{"compound": "MgCdTe2", "space_group": "P-4m2", "system": "interstitial Li", "method": "r²SCAN+rVV10", "remark": "may include the filling of a band", "binding energy E_b of one inserted Li atom [eV]": -0.31, "intercalation voltage for one added Li atom [V]": -0.31}
{"compound": "orthorhombic Ca₂Ga₃", "space_group": "Fdd2, orthorhombic", "system": "Liᵢ", "method": "DFT (r2SCAN)", "binding energy E_b of one inserted Li atom [eV]": -0.91, "intercalation voltage for one added Li atom [V]": -0.91, "relaxation volume of one Li interstitial [Å³]": 15.2, "ΔM_tot of the cell on adding one Li atom [Bohr magnetons]": 0.00}
{"compound": "Ca2SnO4", "space_group": "Pbam", "system": "interstitial Li", "method": "DFT (r2SCAN)", "remark": "may include the filling of a band", "binding energy E_b of one inserted Li atom [eV]": -1.18, "intercalation voltage for one added Li atom [V]": -1.18}
{"compound": "rhombohedral Ti₅Si", "space_group": "R32, rhombohedral", "system": "Liᵢ", "method": "DFT (r2SCAN)", "binding energy E_b of one inserted Li atom [eV]": -2.41, "intercalation voltage for one added Li atom [V]": -2.41, "relaxation volume of one Li interstitial [Å³]": 14.0, "ΔM_tot of the cell on adding one Li atom [Bohr magnetons]": 0.31}
{"compound": "rhombohedral Mo₈Ga₄₁", "space_group": "R3̄, rhombohedral", "system": "Liᵢ", "method": "DFT (r2SCAN)", "remark": "with one Ga atom pushed out of its site, with the framework broken", "binding energy E_b of one inserted Li atom [eV]": 0.28}
{"compound": "monoclinic ScIrO₄", "space_group": "P2₁/c, monoclinic", "system": "Liᵢ", "method": "DFT (r2SCAN)", "remark": "may include the filling of a band", "binding energy E_b of one inserted Li atom [eV]": 2.51, "intercalation voltage for one added Li atom [V]": 2.51}
{"compound": "orthorhombic Ti₄GeN₂", "space_group": "Cmcm, orthorhombic", "system": "Liᵢ", "method": "DFT (r2SCAN)", "binding energy E_b of one inserted Li atom [eV]": -2.88, "intercalation voltage for one added Li atom [V]": -2.88, "relaxation volume of one Li interstitial [Å³]": 9.4, "ΔM_tot of the cell on adding one Li atom [Bohr magnetons]": 0.00}
{"compound": "D03-ordered Fe₃Co", "system": "Liᵢ", "method": "DFT (r2SCAN)", "binding energy E_b of one inserted Li atom [eV]": -4.85, "intercalation voltage for one added Li atom [V]": -4.85, "relaxation volume of one Li interstitial [Å³]": 13.7, "ΔM_tot of the cell on adding one Li atom [Bohr magnetons]": 0.42}